First-principles data

- gas-phase conversion of V(N(CH<sub>3</sub>)<sub>2</sub>)4 to V(N(CH<sub>3</sub>)<sub>2</sub>)3(SiH<sub>3</sub>) by SiH<sub>4</sub> with elimination of HN(CH<sub>3</sub>)<sub>2</sub>: ωB97X-D3(BJ) R_V–N (reacting bond in reactant 1) 1.85 Å, Mayer bond order (MBO) of the reactive V–N bond in the first reactant 0.95, Hirshfeld charge of V in the first reactant 0.43 e, H–Si bond length (reacting bond, second reactant) 1.48 Å, H-Si Mayer BO (reacting bond, reactant 2) 0.96
- ordered Hf<sub>0.5</sub>Zr<sub>0.5</sub>O<sub>2</sub> (#7), Sr<sub>Hf</sub>-C<sub>O</sub> complex, an ordered alloy, in its lowest form at each charge: hybrid DFT (HSE06) (remark: not checked against measurements) relaxation volume for q = -2, E<sub>F</sub> at the VBM 18.1 Å³, relaxation volume of the defect with charge -2, electron chemical potential at the CBM 14.6 Å³, biaxial strain coefficient of the formation energy ((001) plane, tensile strain positive) in charge state -2, Fermi energy at the valence-band maximum -212 meV/%, rate of change of formation energy with axial tensile strain, stress applied along [100] only, charge -2, electron chemical potential at the valence band maximum -69 meV/%
- 4H-SiC, Ti<sub>Si</sub>-P<sub>C</sub> complex, in its lowest form at each charge: DFT (r2SCAN) (remark: not checked against measurements) ε(+/0) − E<sub>v</sub> 2.06 eV, pressure dependence of the (+1/0) level above E<sub>V</sub>, d(E<sub>T</sub> − E<sub>V</sub>)/dP 8 meV/GPa, shift per unit pressure of the (+1/0) trap depth measured from the conduction band edge, E<sub>C</sub> − E<sub>T</sub> -6 meV/GPa
- interstitial N near the interface of amorphous Al2O3 on amorphous InGaZn4O7, 1.7 Å into the amorphous InGaZn4O7 from interface 1, bonded to 1 Al + 2 O at charge +3, bonded to 1 O + 3 Zn at charge -1: TASK (remark: one site in one model; the glass itself may hold the carrier; the same calculation in HSE06 missed its lab check) thermodynamic charge-state transition energy (0/-1) measured from the valence band top of amorphous InGaZn<sub>4</sub>O<sub>7</sub> 2.03 eV
- a-In–Ga–Zn–O with cation ratio In:Ga:Zn = 2:1:1, O atom (bonded to 3 In and 1 Zn; 3.90 Å from the defect) at an O vacancy (charge 0; the missing O was bonded to 2 In, 1 Ga and 1 Zn; nearest metals Ga at 2.2 Å, Zn at 2.2 Å, In at 2.3 Å, In at 2.6 Å and In at 3.0 Å): DFT (r2SCAN) (remark: such values missed their lab check; a learned potential made the glass; includes a lasting rearrangement of the glass) ¹⁷O quadrupolar coupling constant C_Q 2.06 MHz, EFG asymmetry parameter η 0.66
- gaseous Al2(NMe2)4(Me)2 in the saturated vapor over solid Al2(NMe2)4(Me)2, molecular crystal, space group P21/c, 4 formula units per primitive cell, hypothetical packing copied from the Ga analogue, an ordered model of a disordered crystal: r²SCAN-D4//rev-vdW-DF2 (remark: the same calculation in rev-vdW-DF2 missed its lab check on differences between like compounds; melting and decomposition are ignored; this method overstates metal-organics' vapor pressures, on average over tenfold) mole fraction at the temperature giving a vapor pressure of 1 Torr 1
- a-In–Ga–Zn–O with cation ratio In:Ga:Zn = 3:2:1, Zn atom (bonded to 5 O; 3.68 Å from the defect) at interstitial H (charge -1; as a hydroxyl; nearest metals Ga at 2.5 Å, In at 2.7 Å, In at 2.9 Å, In at 2.9 Å and In at 3.0 Å): DFT (r2SCAN) (remark: such values missed their lab check; a learned potential made the glass; it may ionize in a larger cell; metals trap two of the electrons, and in HSE06 such forms are almost never as stable as charge +1; includes a lasting rearrangement of the glass; the sign means little, as η is near 1) zinc-67 quadrupolar coupling C_Q 10.2 MHz, EFG asymmetry parameter η 0.94
- rutile (TiO<sub>2</sub>), H<sub>i</sub>, net spin 0 μB at charge +1 and 1 μB at charge 0: DD-r²SCAN (remark: depends on the cell's size; the host also self-traps holes; such values missed their lab check) photon energy of vertical emission on hole capture at charge 0, if radiative 2.31 eV
- the reaction CHCCHCCH* + O* → CHCCHCC* + OH* on Ir(100): r²SCAN+rVV10//rev-vdW-DF2 (remark: the same calculation in rev-vdW-DF2 missed its lab check) reaction barrier referenced to the separately adsorbed reactants 0.96 eV
- fourth intermediate in the aqueous cleavage of the Si-N bond of Si(NHSiH3)2(NH2)-NHSiH3 (a cluster model of silicon nitride) by HF, 3 further explicit waters, etchant at 1 mol/L, associative path; at this point: adduct: ωB97M-V/SMD//B3LYP-D4 bond order (Wiberg) of the Si–N linkage to the departing fragment 0.40, IAO-derived charge of the silicon center 1.75 e, q<sub>IAO</sub>(leaving N) -0.95 e, Si-F WBO (newly formed bond) 0.45
- O interstitial in amorphous In<sub>2</sub>O<sub>3</sub>, at a site where it rests at charge 0 as a peroxide ion, with O bonded to In at 2.20 Å, In at 2.49 Å, In at 2.58 Å, In at 2.65 Å, and O bonded to In at 2.21 Å, In at 2.27 Å, In at 2.31 Å: HSE06 (relaxed in HSE06) (remark: a learned potential made the glass; not checked against measurements, and a related check on crystals missed; one site in one model) ε(0/2-) − E<sub>v</sub> 1.45 eV
- CO adsorbed on the clean GaSb(110) surface, coverage 0.63 per nm², intact: r²SCAN+rVV10 net Bader charge of the adsorbate -0.11 e, vacuum-level change caused by the adsorbate -0.09 eV
- non-crystalline HfF<sub>4</sub>, ligand transfer F* + TiCl4 → Cl* + TiFCl3, which hands Cl to a top Hf atom (originally bonded to 6 F), 1.39 nm² cell: ωB97M-V//r²SCAN+rVV10 (remark: not checked against measurements; one site of one small amorphous model) initial-state adsorption energy E<sub>ads</sub> (negative values indicate binding) -0.89 eV, reaction energy from the separated reactants to the separated products -0.07 eV, energy change from the separated reactants to the products as adsorbed, desorption not included -0.86 eV, desorption energy of the volatile product 0.79 eV
- MoS<sub>2</sub> (#194), 2H polytype, in shear on (10-10) along [-12-10], other stresses relaxed: r²SCAN+rVV10 length of the most stretched Mo–S bond at 0% shear strain 2.404 Å, length of the most stretched Mo–S bond at 1.4% shear strain 2.409 Å, length of the most stretched Mo–S bond at 3.5% shear strain 2.418 Å, length of the most stretched Mo–S bond at 7% shear strain 2.433 Å, length of the most stretched Mo–S bond at 10.5% shear strain 2.447 Å, length of the most stretched Mo–S bond at 14% shear strain 2.461 Å
- a-In–Ga–Zn–O with cation ratio In:Ga:Zn = 1:4:1, O atom (of those within 4 Å) whose 1s level changes most at an O vacancy (charge 0): r²SCAN with half a core hole (remark: such values missed their lab check; a learned potential made the glass; some sites may ionize in a larger cell; some sites include a lasting rearrangement of the glass) photon energy at which the O K-edge absorption cross-section rises to 0.25 Mb (mean of 32 sites, 1 eV broadening, calibrated on the experimental ZnO peak) 532.08 eV, 32-site minimum of the O K-shell photoabsorption threshold E<sub>th</sub> (0.25 Mb crossing, 1 eV smearing, calibrated to the experimental ZnO peak position) 531.16 eV, O K-edge XANES onset energy (maximum across 32 sites, 0.25 Mb cross-section criterion, 1 eV broadening, energy scale aligned with the measured ZnO peak) 533.36 eV, 1σ width of the distribution of O K-edge absorption onset energies over 32 sites 0.53 eV, mean O K-edge absorption onset over the 8 sites bonded to 3 Ga (cross-section threshold 0.25 Mb, 1 eV broadening, calibrated to the measured ZnO peak) 532.66 eV, mean O K-edge onset energy of the 8 sites coordinated by 1 In and 2 Ga (at a cross section of 0.25 Mb, 1 eV broadening, aligned to the experimental ZnO peak) 532.01 eV
- indium zinc oxide (amorphous, 5 In per 1 Zn), In atom (bonded to 6 O; 3.84 Å from the defect) at an O vacancy holding one H (charge -1; as H on metal; the missing O was bonded to 3 In; nearest metals In at 1.7 Å, In at 1.9 Å, In at 2.3 Å, Zn at 3.0 Å and In at 3.8 Å): LAK on r²SCAN geometries (remark: such values missed their lab check, which had only other elements; a learned potential made the glass; it may ionize in a larger cell; metals trap two of the electrons, and in HSE06 such forms are almost never as stable as charge +1) C_Q (e²qQ/h) of ¹¹⁵In -160 MHz